formula  case  method  remark  result
reaction of adsorbed H2O2 with adsorbed Cl to give adsorbed OOH and adsorbed HCl on Ir(111) pre-covered with 7.8 Cl atoms per nm²  slab area 1.03 × 10⁻¹⁴ cm² per cell  harmonic transition-state theory on r2SCAN+rVV10//rev-vdW-DF2  the same calculation in rev-vdW-DF2 missed its lab check on clean surfaces' barriers; the layer rearranges into a higher form than its reference, and a lower one may exist; the barrier may be too high, as the path starts above the reactants' lowest state; the saddle has no imaginary mode on a rigid slab; the search may have missed a lower arrangement of the layer; the saddle is mainly another motion than the bond's breaking; may be too fast, as any rise to the separated fragments isn't counted; a reactant or product has no intact minimum  log10 of the forward rate constant in s⁻¹ at 200 °C, per site at unit coverages -1.0; log10 of the forward rate constant in s⁻¹ at 300 °C, per site at unit coverages 1.3; log10 of the forward rate constant in s⁻¹ at 400 °C, per site at unit coverages 2.9
reaction Rh(EtCp)(CO)2* → Rh(EtCp)(CO)* + CO* on Rh(111) precovered with 10.2 O per nm²  slab area 1.57 × 10⁻¹⁴ cm² per cell  harmonic transition-state theory on rev-vdW-DF2  this method missed its lab check on clean surfaces' barriers; may be too fast, as any rise to the separated fragments isn't counted  log10(kf/s⁻¹) at 200 °C 9.9; log10(kf/s⁻¹) at 300 °C 10.4; log10(kf/s⁻¹) at 400 °C 10.8; log10 of the reactive sticking coefficient at 300 °C, neglecting site blocking by the layer 0.0